Calculated properties

compound; symmetry; case; theory; remark; formation enthalpy [eV]
Mg4Ag3; R-3; neutral Mg vacancy (next to 6 Ag and 8 Mg), 28-atom cell, Ag-rich; HSE06; doubtful: it includes the strain energy of another functional's geometry; -0.13
Mo2S3Te; P-3m1; neutral Mo vacancy defect (VMo) (next to 6 S), 36-atom supercell, elemental reference states; r2SCAN+D3(BJ); -; 6.23
LaIrZn11; P-1; neutral Zn vacancy defect (VZn) (next to 1 Ir, 1 La and 12 Zn), 26-atom supercell, elemental reference states; HSE06; doubtful: it includes the strain energy of another functional's geometry; 1.17
Ta7Ir; Pm-3; neutral O interstitial, 32-atom cell, Ir-rich; PBEsol; -; -2.25
Ni2Al9; P2_1/c; neutral Al vacancy defect (VAl) (site 5 of 5), Al-rich limit, 44-atom supercell; SevenNet-l3i5 (machine-learned potential); -; 0.87
Ti3ZnO; Cmcm; neutral O vacancy, 30-atom cell, from the pure elements; HSE06; doubtful: it includes the strain energy of another functional's geometry; 5.94
Ga2PSb; P1; neutral Sb vacancy defect (VSb) (site 1 of 3), 24-atom supercell, elemental reference states; r2SCAN; -; 2.68
Zr4Co7Ge3Si3; R3m; neutral Co vacancy defect (VCo) (6-fold site), 34-atom supercell, elemental reference states; r2SCAN; -; 2.45
Ta2VO6; P-31m; neutral O vacancy defect (Va_O), 27-atom supercell, elemental reference states; r2SCAN; -; 6.51
Ti3AgAl4; P2/m; neutral Ti vacancy defect (VTi) (next to 8 Al and 4 Ti), 32-atom supercell, elemental reference states; HSE06; doubtful: it includes the strain energy of another functional's geometry; 1.91
Ca2Rh4InGa3; P-4m2; neutral Rh antisite on the Ga site (RhGa) (5-fold site), 30-atom supercell, elemental reference states; HSE06; doubtful: it includes the strain energy of another functional's geometry; 2.75
Cd4Hg2S3Te3; P1; neutral Te-on-Cd antisite (site 2 of 4), 24-atom cell, from the pure elements; PET-OMat-S (machine-learned potential); -; 2.22
ScFe5Ga7; Cm; neutral Sc antisite on the Ga site (ScGa) (next to 5 Fe, 5 Ga and 2 Sc), 26-atom supercell, elemental reference states; MACE-MPA-0 (machine-learned potential); -; 0.33
Ga2Al4N5P; P3m1; neutral Al vacancy defect (VAl) (site 3 of 4), 36-atom supercell, elemental reference states; vdW-DF2; doubtful: it includes the strain energy of another functional's geometry; 6.75
ScTiO; P4/nmm; neutral O self-interstitial (O_i), 24-atom supercell, elemental reference states; SevenNet-0 (machine-learned potential); -; -5.28
CdSn2S3; Imm2; neutral S vacancy defect (VS) (4-fold site), 30-atom supercell, elemental reference states; r2SCAN; doubtful: it includes the strain energy of another functional's geometry; 2.35